First-principles data

stibnite (Sb<sub>2</sub>S<sub>3</sub>) (ε<sub>biax</sub> = +1.5% in the (001) plane) was studied in PET-OMat-S+D3(BJ) (machine-learned potential), where its E<sub>strained</sub> − E<sub>unstrained</sub> equals 2.020 meV/atom and its mean in-plane stress (negative in compression) equals 0.911 GPa.
TaRu<sub>2</sub>Ti [Fm-3m] was studied in LDA, where its enthalpy of formation equals -0.53 eV per atom.
KMgCuSe<sub>2</sub> [P2/c] was studied in PBEsol, where its enthalpy of formation equals -0.88 eV per atom.
MgHgZnSSe<sub>2</sub> [Cc] was studied in PBEsol, where its CBM effective mass equals 0.11 m_e.